Task: estimate the r²SCAN+rVV10 result for a surface Al atom (bonded to 5 O, and to N of the adsorbate; 1.6 Å below the adsorbate-free surface's top heavy atom) beside intact adsorbed aniline on hydroxyl-covered α-Al2O3(1-102) bearing 4.1 bridging and 4.1 terminal OH per nm² (coverage 0.82 per nm²).
Answer: shortest Al-O bond distance 1.78 angstrom, largest bonded Al–O distance 2.00 angstrom and r(Al_surf–N_ads) 2.03 angstrom